DFT results

r²SCAN+rVV10 run on ZnInAlS4 (space group I-4) finished: formation energy = -1.01 eV/atom
r2SCAN run on Zr₃Ni₄Ge₂As₂ (space group Immm), spin polarisation off finished: formation energy = -0.80 eV/atom
HSE06 run on fergusonite LuNbO4 (space group C2/c) finished: formation energy = -3.25 eV/atom
r2SCAN run on Ta₃Ru₄Cu (space group Pmmm) finished: formation energy = -0.35 eV/atom
r²SCAN+U run on CuMgP₂O₇ (space group P1̄) finished: formation energy = -2.40 eV/atom
r²SCAN+rVV10 run on Sc₂SnTe₄ (space group R3̄m) finished: formation energy = -1.04 eV/atom
r²SCAN+rVV10 run on Pd2SbTe (space group P-6m2) finished: formation energy = -0.40 eV/atom
r2SCAN run on Hf₃ZrC₄ (space group Pm3̄m) finished: formation energy = -1.06 eV/atom